Q: What does r²SCAN give for an O atom (bonded to 4 In at 2.10 to 2.28 Å) in In<sub>2</sub>O<sub>3</sub> in the amorphous state (pristine, quenched model 7) (remark: such values missed their lab check; a learned potential made the glass)?
A: The ¹⁷O C_Q is -1.72 MHz and the electric field gradient asymmetry parameter is 0.21.

Task: estimate the LAK on r2SCAN geometries result for an O atom (bonded to 4 In; 3.87 Å from the defect) at an O vacancy (charge 0; the missing O was bonded to 2 In, 1 Ga and 1 Zn; nearest metals Zn at 1.4 Å, In at 1.8 Å, In at 2.3 Å, Ga at 2.7 Å and Ga at 3.8 Å) in amorphous mixed oxide of indium, gallium and zinc in the atomic proportions 2:3:1 (remark: such values missed their lab check; a learned potential made the glass; the sign means little, as η is near 1).
Answer: ¹⁷O C_Q 2.66 MHz

Task: estimate the r²SCAN result for an O atom (bonded to 2 In, 1 Ga and 1 Zn; 2.82 Å from the defect) at interstitial H (charge -1; as a hydroxyl; nearest metals Zn at 2.3 Å, In at 2.4 Å, In at 2.5 Å, In at 3.0 Å and In at 3.2 Å) in amorphous mixed oxide of indium, gallium and zinc in the atomic proportions 3:1:1 (remark: such values missed their lab check; a learned potential made the glass; it may ionize in a larger cell; metals trap two of the electrons, and in HSE06 such forms are almost never as stable as charge +1).
Answer: ¹⁷O C_Q -3.42 MHz and electric field gradient asymmetry parameter 0.67

Q: What does HSE06 on r2SCAN geometries give for an O atom (bonded to 2 Ga and 1 Zn; 2.86 Å from the defect) at an O vacancy holding one H (charge +1; as H on metal; the missing O was bonded to 1 Ga and 3 Zn; nearest metals Ga at 1.7 Å, Zn at 2.0 Å, Zn at 2.1 Å, Zn at 2.6 Å and Zn at 3.4 Å) in amorphous mixed oxide of indium, gallium and zinc in the atomic proportions 1:3:6 (remark: such values missed their lab check; a learned potential made the glass)?
A: The ¹⁷O C_Q is 4.39 MHz.